Computed values

| Crystal | Symmetry | Case | Method | Result |
|---|---|---|---|---|
| Hf3Pt intermetallic | Pm-3n | - | MACE-MPA-0 (machine-learned potential) | volume 19.7 Å³/atom |
| Rh21CoPt2 | Immm | - | GGA-PBEsol | density of states within about 0.4 eV of the Fermi level 1.393 states/eV per atom; spin polarisation near the Fermi level 2.11 %; largest spin moment on one atom 1.784 μB |
| W3Hf2Ta3C8 | P2/m | - | r²SCAN | lowest optical phonon at the zone centre (negative if imaginary) -117.5 cm⁻¹ |
| In2GaS (indium gallium sulfide) | Cmcm | biaxially strained by -1% in the (010) plane | r²SCAN | longest distance from S to its first shell of neighbours 2.877 Å; strain normal to the (010) plane 0.500 % |